Simulation summary

Crystal, Symmetry, System, Theory, Calculated E_gap [eV]
Al3Ga5Te3Se5, "P3m1, trigonal", shear strain of +1.2% between the [11-20] and [1-100] directions, rev-vdW-DF2, 0.38
Pb2HgMgP4, "I-4, tetragonal", -, HSEsol, 0.19
Al5Cu3NiRh, "P4mm, tetragonal", -, BEEF-vdW, 0.00
Fe2As2N3Br3, "P1, triclinic", keeping the Fe2P2N3Br3 lattice, rVV10, 0.45